bare Cu(111) as against amorphous Al2O3 with 7.2 × 10¹⁴ OH/cm², initial uptake of trimethylaluminium after the inhibitor bis(dimethylamino)dimethylsilane (100 Pa; a layer with a one-molecule gap in each cell wherever it stays), precursor pressure of 10 Pa by transition-state theory on optB88-vdW//r2SCAN+rVV10 (no better than guessing on published processes) (remark: r2SCAN+rVV10 missed its lab check on sticking probabilities; first steps on ideal surfaces, not a film's selectivity; one patch of a glass that a learned potential made; the limits are for a further step that takes 1 s or no time; the slab has a lower form; this approach missed its lab check on selectivity) → minimum log10 ratio of the uptake rate on Cu(111) to that on Al2O3 at 150 °C -8.7, upper limit of the common logarithm of the uptake rate on Cu(111) divided by that on Al2O3, 150 °C 0.0